Relaxed structures from a DFT study of Sr on In's site in In3AlAs4 (P-43m)

They can include metastable forms and reference structures, such as a clean host or a free molecule. Learned potentials proposed many of the starting structures, and made any amorphous part.

A periodic cell (Al12As48In35Sr, charge -1), relaxed in r2SCAN+rVV10:
96
Lattice="5.9727 11.9455 5.9727 5.9727 5.9727 -11.9455 -5.9727 11.9455 -5.9727" pbc="T T T"
In 2.971 11.944 -14.914
In -0.009 14.927 -14.918
As 1.418 16.49 -13.362
As 4.517 19.338 -13.363
In 2.971 14.92 -11.942
Al -0.046 17.827 -11.865
Al 5.949 17.907 -11.938
In 2.989 20.925 -11.909
Al 5.971 23.88 -11.934
As 4.43 10.665 -10.663
As 1.395 13.386 -10.522
As 7.383 13.364 -10.525
As 4.526 16.48 -10.504
As 1.409 19.331 -10.519
As 7.377 19.332 -10.509
As 4.556 22.463 -10.484
As 7.393 25.318 -10.512
As -1.451 16.42 -10.432
In -2.978 11.94 -8.952
In 2.969 11.971 -8.983
In 2.98 23.896 -8.951
In 0.008 8.94 -8.947
Sr 5.947 8.944 -8.904
In 8.973 11.984 -8.927
In 0.004 14.895 -8.922
In 5.963 14.914 -8.949
In 2.977 17.923 -8.95
In 8.952 17.915 -8.95
In 5.962 20.893 -8.946
As 1.458 10.496 -7.402
As -1.394 13.336 -7.396
As 4.544 13.36 -7.377
As 1.43 16.48 -7.394
As 7.398 16.476 -7.396
As 4.551 19.327 -7.383
As 10.516 19.32 -7.383
As 1.424 22.454 -7.401
As 7.371 22.455 -7.413
As 4.539 25.311 -7.384
As 4.414 7.196 -7.212
As 7.52 10.698 -7.226
Al 0.019 11.911 -5.971
In -2.981 14.877 -5.993
In 2.988 14.924 -5.961
In 8.958 14.915 -5.96
Al -0.019 17.883 -5.971
Al 5.98 17.9 -5.95
In 2.985 20.892 -5.974
In 8.945 20.919 -5.99
Al 5.964 23.873 -5.963
In 2.978 26.861 -5.951
Al -0.019 5.956 -5.932
In 2.96 8.899 -5.93
Al 6 11.994 -5.895
As -4.465 13.214 -4.694
As -1.413 10.498 -4.557
As 1.421 19.317 -4.572
As 1.384 7.387 -4.493
As 4.531 10.514 -4.544
As 1.416 13.37 -4.54
As 7.384 13.438 -4.469
As -1.466 16.479 -4.537
As 4.535 16.487 -4.522
As 10.509 16.484 -4.54
As 7.414 19.335 -4.535
As 4.54 22.444 -4.535
In 2.971 5.959 -2.968
In 5.962 8.948 -2.987
In -0.015 8.976 -2.985
In -2.986 11.916 -3.012
In 2.974 11.934 -2.981
In -0.025 14.92 -2.979
In 2.976 17.919 -2.976
In 0.011 20.876 -3.021
In 5.93 14.937 -2.921
In 8.925 17.863 -2.944
As -1.445 7.445 -1.461
As 1.442 22.402 -1.489
As 1.417 4.537 -1.412
As 4.54 7.393 -1.417
As 1.415 10.52 -1.42
As 4.518 13.346 -1.399
As 1.419 16.48 -1.428
As 7.356 16.463 -1.383
As 4.548 19.328 -1.414
As -1.392 19.369 -1.419
Al 0.029 23.808 -0.05
Al -0.042 6.01 -0.047
In 2.972 8.951 0.006
Al 5.967 11.923 0.013
In 2.965 14.916 0.015
In 2.986 20.891 0.001
As 4.529 10.507 1.433
As 7.388 13.357 1.439
As 4.517 16.47 1.453
In 5.963 14.914 3.009

A periodic cell (Al6As24In17Sr, atomic moments summing to 0.5 μB), relaxed in r2SCAN+rVV10 with forces of up to 0.13 eV/Å left:
48
Lattice="-5.9727 -5.9727 5.9727 -5.9727 5.9727 5.9727 -5.9727 0 -11.9455" pbc="T T T"
In -8.885 -0.022 -8.92
As -10.461 -1.456 -7.382
As -7.3 1.403 -7.433
As -10.477 4.48 -7.399
In -8.994 -3.139 -5.953
Al -6.022 -0.064 -5.97
In -8.939 2.83 -6.003
Al -11.902 5.921 -5.973
As -10.633 -4.547 -4.504
As -7.436 -1.512 -4.546
As -10.544 1.36 -4.514
As -4.588 1.362 -4.512
In -8.864 0.023 -2.981
In -2.983 -0.042 -2.989
In -11.946 2.974 -2.984
In -5.99 -2.936 -2.905
Sr -11.928 -2.353 -2.932
As -13.357 1.358 -1.464
As -4.521 -1.429 -1.381
As -7.334 1.459 -1.422
As -10.518 4.509 -1.42
As -10.145 -1.143 -0.994
Al -5.963 -0.015 0.031
In -8.969 2.943 -0.015
In -8.889 -3.135 0.107
Al -11.959 0.056 0.123
As -13.436 -1.461 1.398
As -7.419 4.54 1.382
As -7.385 -1.442 1.472
As -4.524 1.382 1.464
As -10.531 1.498 1.516
In -11.952 -2.946 2.939
In -15.01 -0.015 2.93
In -5.943 3.04 2.91
In -5.958 -2.959 3.027
In -8.952 0.008 2.987
As -7.363 -4.606 4.51
As -10.531 -1.435 4.495
As -13.392 1.378 4.5
As -7.375 1.496 4.457
In -9.027 -3.118 5.862
Al -11.956 -0.018 5.94
Al -5.972 0.037 5.861
In -8.943 2.938 5.978
As -7.703 -1.216 7.022
As -10.577 1.453 7.385
As -7.396 4.504 7.387
In -9.037 0.006 8.921

A periodic cell (Al6As24In17Sr, charge +2, net moment 1 μB), relaxed in HSE06:
48
Lattice="-5.9727 -5.9727 5.9727 -5.9727 5.9727 5.9727 -5.9727 0 -11.9455" pbc="T T T"
As -7.372 -1.397 -10.52
As -10.416 4.467 -7.4
As -7.749 0.725 -6.697
In -9.126 -3.024 -5.955
Al -5.536 -0.026 -5.941
In -9.048 2.945 -5.734
As -7.614 -1.05 -4.933
As -10.626 -4.495 -4.437
As -10.673 1.456 -4.415
In -2.879 -0.014 -3.018
In -9.044 0.037 -2.944
In -14.967 0.106 -2.928
In -12.05 3.051 -2.887
Sr -12.73 -3.212 -2.712
As -10.612 -1.459 -1.528
As -7.344 1.393 -1.47
As -10.356 4.499 -1.512
As -4.484 -1.36 -1.443
As -13.42 1.472 -1.347
In -8.968 -2.859 -0.088
Al -11.894 0.004 -0.053
Al -17.788 -0.008 0.019
Al -5.92 0.031 0.016
In -8.835 2.975 -0.05
As -10.476 1.474 1.346
As -13.305 -1.439 1.393
As -7.395 -1.385 1.382
As -7.333 4.554 1.378
As -10.342 -4.456 1.47
As -4.444 1.431 1.475
In -6.07 -3.017 2.904
In -14.897 0.035 2.858
In -8.941 0.026 2.942
In -5.914 3.03 2.93
In -11.922 -2.998 2.966
In -3.079 -0.216 3.024
In -11.699 2.82 3.166
As -7.403 1.518 4.449
As -7.321 -4.607 4.534
As -4.707 -1.519 4.53
As -10.483 -1.418 4.496
As -13.417 1.447 4.515
In -8.946 -3.065 5.862
Al -11.909 0.027 5.925
Al -5.955 0.136 5.863
In -8.912 3.017 5.966
As -7.613 -1.154 7.133
As -10.504 1.471 7.365

A periodic cell (Al6As24In17Sr, charge +1), relaxed in HSE06:
48
Lattice="-5.9727 -5.9727 5.9727 -5.9727 5.9727 5.9727 -5.9727 0 -11.9455" pbc="T T T"
As -7.383 -1.388 -10.523
As -7.79 0.694 -6.676
In -9.138 -3.034 -6.006
Al -5.566 -0.037 -5.933
In -9.095 2.963 -5.785
As -7.642 -1.069 -4.93
As -10.591 -4.536 -4.484
As -10.695 1.464 -4.449
In -2.876 0.006 -3.005
In -9.059 0.074 -2.964
In -12.057 3.044 -2.894
Sr -12.517 -3.315 -2.584
As -16.399 -1.469 -1.481
As -10.56 -1.408 -1.48
As -7.351 1.412 -1.48
As -10.37 4.51 -1.517
As -4.493 -1.347 -1.441
As -13.456 1.45 -1.402
In -8.94 -2.84 -0.062
Al -11.922 0.032 -0.063
Al -17.811 -0.006 -0.02
Al -5.926 0.053 0.019
In -8.844 2.99 -0.049
As -10.492 1.49 1.343
As -13.31 -1.464 1.36
As -7.376 -1.373 1.412
As -4.439 1.47 1.433
As -7.338 4.561 1.385
As -10.347 -4.459 1.457
In -14.885 0.014 2.834
In -6.054 -3.031 2.928
In -8.96 0.034 2.947
In -5.921 3.009 2.937
In -11.918 -2.988 2.955
In -3.112 -0.192 2.997
In -11.704 2.832 3.171
As -4.723 -1.488 4.532
As -10.509 -1.411 4.485
As -13.437 1.454 4.503
As -7.418 1.513 4.457
As -7.373 -4.561 4.566
In -8.902 -2.902 5.934
Al -11.92 0.039 5.913
Al -6.072 0.071 5.926
In -8.929 3.012 5.969
As -7.363 -1.372 7.35
As -10.523 1.469 7.362
In -8.933 0.026 8.866

A periodic cell (Al6As24In17Sr, net moment 1 μB), relaxed in HSE06:
48
Lattice="-5.9727 -5.9727 5.9727 -5.9727 5.9727 5.9727 -5.9727 0 -11.9455" pbc="T T T"
In -8.949 -0.038 -8.96
As -7.41 1.328 -7.387
In -9.025 -3.1 -5.988
Al -6.054 -0.077 -5.962
In -8.98 2.875 -6.018
As -10.602 -4.607 -4.582
As -7.45 -1.537 -4.533
As -10.571 1.402 -4.539
As -4.599 1.375 -4.537
In -8.862 0.088 -3.057
In -2.998 -0.027 -3
In -11.964 2.987 -2.987
In -6 -2.954 -2.895
Sr -11.709 -2.65 -2.725
As -13.392 1.395 -1.479
As -4.534 -1.423 -1.398
As -7.356 1.483 -1.436
As -10.534 4.53 -1.436
As -10.074 -0.985 -0.945
Al -5.965 0.01 0.005
In -8.977 2.984 -0.02
In -8.892 -3.111 0.098
Al -12.012 0.121 0.123
As -13.407 -1.479 1.384
As -4.519 1.413 1.419
As -7.419 4.541 1.395
As -7.389 -1.424 1.456
As -10.524 1.509 1.506
In -15.004 -0.038 2.894
In -5.949 3.007 2.915
In -5.971 -2.999 3.009
In -11.921 -2.939 2.954
In -8.955 0.016 2.992
As -7.41 -4.584 4.515
As -4.546 -1.452 4.541
As -10.512 -1.424 4.521
As -13.42 1.37 4.493
As -7.388 1.488 4.469
As -4.51 4.496 4.493
In -8.957 -3.012 5.932
Al -11.964 -0.01 5.947
Al -6.029 0.012 5.898
Al -5.958 5.907 5.917
In -8.958 2.949 5.969
As -7.453 -1.386 7.262
As -10.558 1.437 7.382
As -7.41 4.515 7.376
In -8.976 -0.033 8.866

A periodic cell (Al6As24In17Sr, charge -1), relaxed in HSE06:
48
Lattice="-5.9727 -5.9727 5.9727 -5.9727 5.9727 5.9727 -5.9727 0 -11.9455" pbc="T T T"
In -8.963 -0.065 -8.936
As -7.49 1.231 -7.252
In -8.96 -3.038 -5.975
In -8.964 2.933 -5.968
Al -6.022 -0.096 -5.889
As -10.452 -4.713 -4.672
As -7.441 -1.503 -4.456
As -10.537 1.43 -4.528
As -4.546 1.397 -4.54
Sr -11.958 -2.929 -2.957
In -8.936 0.046 -2.954
In -2.986 -0.017 -2.989
In -11.947 2.99 -2.982
In -5.997 -2.978 -2.879
As -4.534 -1.416 -1.394
As -13.356 1.427 -1.439
As -7.353 1.468 -1.422
As -10.525 4.534 -1.41
As -10.383 -1.231 -1.23
Al -5.956 0.016 0.016
In -8.968 2.972 -0.005
In -8.953 -2.961 0.051
Al -11.915 0.079 0.078
As -13.352 -1.455 1.406
As -4.483 1.416 1.411
As -7.407 4.555 1.394
As -7.378 -1.411 1.464
As -10.528 1.512 1.515
In -5.939 3.001 2.881
In -11.92 -2.979 2.96
In -5.988 -2.986 3.01
In -14.93 -0.056 2.953
In -8.954 0.028 2.985
As -7.396 -4.579 4.534
As -10.531 -1.406 4.509
As -7.382 1.515 4.454
As -4.495 4.481 4.459
As -4.565 -1.457 4.563
As -13.429 1.413 4.56
In -8.956 -2.962 5.915
Al -5.997 0.08 5.893
Al -5.92 5.887 5.894
Al -11.96 0.013 5.957
In -8.945 2.973 5.972
As -7.511 -1.247 7.201
As -10.554 1.463 7.391
As -7.387 4.531 7.38
In -8.966 0.04 8.915

A periodic cell (Al6As24In17Sr, net moment 1 μB), relaxed in HSE06:
48
Lattice="-5.9727 -5.9727 5.9727 -5.9727 5.9727 5.9727 -5.9727 0 -11.9455" pbc="T T T"
In -8.901 -0.059 -8.887
As -10.494 -1.486 -7.373
As -10.456 4.447 -7.415
As -7.372 1.298 -7.297
Al -11.859 5.905 -5.986
In -8.939 -3.069 -5.928
Al -5.981 -0.087 -5.888
In -8.899 2.895 -5.938
As -10.497 -4.634 -4.568
As -7.42 -1.497 -4.465
As -10.493 1.409 -4.489
As -4.526 1.395 -4.518
As -13.344 4.526 -4.541
Sr -12.243 -2.746 -3.179
In -2.971 -0.026 -2.978
In -11.924 2.989 -2.973
In -5.963 2.972 -3.005
In -5.983 -2.994 -2.901
In -8.932 -0.024 -2.906
As -4.522 -1.432 -1.401
As -13.32 1.416 -1.419
As -7.355 1.439 -1.409
As -10.5 4.522 -1.4
As -10.473 -1.374 -1.319
In -8.97 -2.993 0.022
Al -5.946 -0.006 0.022
In -8.949 2.959 0.001
Al -11.878 0.019 0.069
As -13.356 -1.444 1.435
As -7.399 -1.426 1.44
As -7.397 4.544 1.409
As -4.481 1.38 1.466
As -10.51 1.485 1.498
In -5.927 3.01 2.902
In -5.996 -2.96 3.002
In -14.937 -0.033 2.981
In -8.942 0.015 2.975
As -7.346 -4.595 4.535
As -10.521 -1.414 4.511
As -7.38 1.503 4.471
As -13.401 1.405 4.566
In -9.011 -3.083 5.866
Al -5.885 0.119 5.856
Al -11.948 0.005 5.975
In -8.93 2.989 5.982
As -7.789 -0.999 6.95
As -10.541 1.476 7.4
In -9.031 0.095 9.029

A periodic cell (Al6As24In17Sr, charge +2, net moment 1 μB), relaxed in DD-RSH-CAM with forces of up to 0.13 eV/Å left:
48
Lattice="-5.9727 -5.9727 5.9727 -5.9727 5.9727 5.9727 -5.9727 0 -11.9455" pbc="T T T"
As -7.359 -1.392 -10.533
As -7.746 0.697 -6.677
In -9.149 -3.036 -5.94
Al -5.527 -0.035 -5.94
In -9.052 2.934 -5.722
As -7.595 -1.093 -4.908
As -10.668 -4.477 -4.406
As -10.677 1.443 -4.407
In -2.883 -0.011 -3.014
In -14.95 0.097 -2.963
In -9.034 0.025 -2.942
In -12.055 3.052 -2.877
Sr -12.756 -3.223 -2.655
As -10.633 -1.461 -1.545
As -7.333 1.39 -1.467
As -10.347 4.5 -1.515
As -16.374 -1.501 -1.429
As -4.498 -1.354 -1.446
As -13.435 1.473 -1.343
In -8.973 -2.857 -0.106
Al -11.899 0.012 -0.068
Al -17.771 -0.004 0.019
Al -5.912 0.035 0.022
In -8.831 2.971 -0.048
As -10.498 1.485 1.338
As -13.292 -1.438 1.382
As -7.396 -1.379 1.377
As -7.328 4.565 1.374
As -10.343 -4.454 1.464
As -4.438 1.438 1.473
In -14.906 0.041 2.834
In -6.072 -3.025 2.9
In -8.953 0.04 2.932
In -5.912 3.033 2.935
In -11.914 -2.993 2.973
In -3.074 -0.222 3.017
In -11.75 2.873 3.12
As -7.313 -4.616 4.541
As -4.708 -1.516 4.532
As -10.475 -1.407 4.507
As -13.422 1.45 4.497
As -7.406 1.514 4.454
In -8.919 -3.05 5.875
Al -11.915 0.038 5.91
Al -5.955 0.133 5.864
In -8.917 3.024 5.961
As -7.541 -1.189 7.167
As -10.508 1.468 7.352

A periodic cell (Al6As24In17Sr, charge +1), relaxed in DD-RSH-CAM with forces of up to 0.12 eV/Å left:
48
Lattice="-5.9727 -5.9727 5.9727 -5.9727 5.9727 5.9727 -5.9727 0 -11.9455" pbc="T T T"
As -7.372 -1.385 -10.535
As -7.771 0.678 -6.657
In -9.147 -3.038 -5.976
Al -5.54 -0.037 -5.933
In -9.092 2.955 -5.768
As -7.605 -1.104 -4.9
As -13.299 -1.37 -4.599
As -10.629 -4.516 -4.445
As -10.697 1.447 -4.443
In -9.055 0.049 -2.959
In -2.873 0.002 -2.996
In -12.064 3.041 -2.889
Sr -12.591 -3.306 -2.573
As -16.385 -1.467 -1.478
As -10.59 -1.434 -1.504
As -7.345 1.396 -1.473
As -10.362 4.506 -1.522
As -4.509 -1.346 -1.446
As -13.467 1.448 -1.39
In -8.944 -2.834 -0.075
Al -11.92 0.029 -0.079
Al -17.79 -0.003 -0.012
Al -5.915 0.054 0.027
In -8.843 2.982 -0.049
As -10.511 1.491 1.334
As -13.299 -1.459 1.352
As -7.375 -1.366 1.408
As -4.426 1.473 1.438
As -7.336 4.574 1.371
As -10.337 -4.457 1.46
In -14.888 0.02 2.821
In -6.058 -3.033 2.93
In -8.972 0.041 2.944
In -5.92 3.022 2.93
In -11.922 -2.995 2.959
In -3.099 -0.2 3.005
In -11.759 2.882 3.116
As -4.72 -1.487 4.544
As -10.512 -1.412 4.488
As -13.436 1.459 4.491
As -7.418 1.521 4.451
As -7.36 -4.572 4.578
In -8.888 -2.894 5.936
Al -11.921 0.048 5.898
Al -6.065 0.086 5.91
In -8.937 3.017 5.966
As -10.529 1.466 7.358
In -8.923 0.025 8.853

A periodic cell (Al6As24In17Sr, net moment 1 μB), relaxed in DD-RSH-CAM:
48
Lattice="-5.9727 -5.9727 5.9727 -5.9727 5.9727 5.9727 -5.9727 0 -11.9455" pbc="T T T"
In -8.946 -0.036 -8.96
As -7.396 1.335 -7.396
In -9.029 -3.104 -5.986
Al -6.056 -0.076 -5.965
In -8.978 2.872 -6.021
As -10.619 -4.599 -4.574
As -7.448 -1.537 -4.539
As -10.575 1.399 -4.542
As -4.606 1.371 -4.54
In -8.865 0.084 -3.059
In -2.999 -0.027 -3.001
In -11.963 2.988 -2.986
In -6.001 -2.952 -2.893
Sr -11.7 -2.638 -2.715
As -13.391 1.392 -1.477
As -4.536 -1.42 -1.393
As -7.353 1.479 -1.436
As -10.536 4.535 -1.433
As -10.072 -0.981 -0.94
Al -5.966 0.01 0.005
In -8.978 2.981 -0.022
In -8.897 -3.116 0.094
Al -12.013 0.118 0.12
As -13.407 -1.477 1.379
As -7.389 -1.423 1.45
As -4.522 1.41 1.417
As -7.417 4.544 1.391
As -10.531 1.507 1.503
In -15.008 -0.036 2.891
In -5.947 3.01 2.915
In -5.971 -2.997 3.009
In -11.921 -2.937 2.954
In -8.955 0.016 2.989
As -7.406 -4.587 4.517
As -10.512 -1.421 4.526
As -4.547 -1.448 4.545
As -13.419 1.364 4.492
As -7.384 1.484 4.472
As -4.511 4.5 4.498
In -8.955 -3.014 5.933
Al -11.964 -0.01 5.946
Al -6.029 0.01 5.9
Al -5.958 5.909 5.919
In -8.957 2.947 5.97
As -7.441 -1.393 7.266
As -10.561 1.433 7.381
As -7.406 4.518 7.373
In -8.974 -0.036 8.865

A periodic cell (Al6As24In17Sr, charge -1), relaxed in DD-RSH-CAM:
48
Lattice="-5.9727 -5.9727 5.9727 -5.9727 5.9727 5.9727 -5.9727 0 -11.9455" pbc="T T T"
In -8.961 -0.06 -8.934
As -10.537 -1.458 -7.378
As -7.478 1.245 -7.262
In -8.96 -3.04 -5.973
In -8.963 2.932 -5.968
Al -6.024 -0.089 -5.894
As -10.463 -4.7 -4.662
As -7.439 -1.501 -4.46
As -10.537 1.426 -4.527
As -4.546 1.397 -4.546
Sr -11.958 -2.926 -2.958
In -8.94 0.04 -2.954
In -2.985 -0.014 -2.989
In -11.945 2.991 -2.982
In -5.999 -2.978 -2.88
As -4.533 -1.415 -1.392
As -13.355 1.425 -1.442
As -7.354 1.467 -1.425
As -10.526 4.542 -1.412
As -10.397 -1.242 -1.238
In -8.955 -2.962 0.046
Al -5.958 0.016 0.014
In -8.971 2.972 -0.008
Al -11.917 0.076 0.074
As -13.352 -1.456 1.403
As -4.482 1.413 1.408
As -7.409 4.556 1.391
As -7.378 -1.412 1.461
As -10.532 1.509 1.512
In -5.938 3.001 2.882
In -11.92 -2.979 2.958
In -5.989 -2.985 3.012
In -14.933 -0.052 2.95
In -8.954 0.025 2.984
As -7.394 -4.579 4.541
As -10.532 -1.407 4.512
As -7.378 1.511 4.457
As -4.498 4.482 4.463
As -13.431 1.408 4.562
In -8.954 -2.962 5.92
Al -5.995 0.076 5.897
Al -5.917 5.891 5.899
Al -11.958 0.014 5.959
In -8.941 2.973 5.974
As -7.5 -1.256 7.211
As -10.553 1.463 7.393
As -7.385 4.538 7.383
In -8.964 0.035 8.916

A periodic cell (Al6As24In17Sr, net moment 1 μB), relaxed in DD-RSH-CAM:
48
Lattice="-5.9727 -5.9727 5.9727 -5.9727 5.9727 5.9727 -5.9727 0 -11.9455" pbc="T T T"
In -8.898 -0.058 -8.887
As -10.494 -1.484 -7.37
As -10.458 4.448 -7.41
As -7.359 1.302 -7.301
Al -11.857 5.907 -5.984
In -8.94 -3.07 -5.925
Al -5.979 -0.087 -5.888
In -8.896 2.895 -5.939
As -10.51 -4.627 -4.561
As -7.419 -1.494 -4.468
As -10.494 1.406 -4.491
As -4.529 1.392 -4.521
As -13.34 4.531 -4.545
Sr -12.254 -2.74 -3.186
In -2.97 -0.027 -2.978
In -11.924 2.99 -2.974
In -5.962 2.973 -3.005
In -5.984 -2.993 -2.9
In -8.934 -0.026 -2.905
As -4.524 -1.429 -1.397
As -13.316 1.414 -1.415
As -7.352 1.436 -1.408
As -10.503 4.525 -1.398
As -10.486 -1.381 -1.326
In -8.972 -2.994 0.02
Al -5.946 -0.006 0.022
In -8.95 2.958 0
Al -11.877 0.018 0.067
As -13.354 -1.44 1.432
As -7.398 -1.424 1.435
As -7.396 4.547 1.405
As -4.483 1.375 1.465
As -10.514 1.482 1.496
In -5.927 3.011 2.9
In -5.996 -2.959 3.002
In -14.94 -0.031 2.98
In -8.941 0.015 2.977
As -7.341 -4.6 4.538
As -10.522 -1.412 4.516
As -7.374 1.501 4.473
As -13.399 1.402 4.569
In -9.007 -3.085 5.869
Al -5.884 0.117 5.859
Al -11.947 0.005 5.975
In -8.929 2.987 5.983
As -7.788 -0.996 6.947
As -10.543 1.473 7.399
In -9.029 0.091 9.03
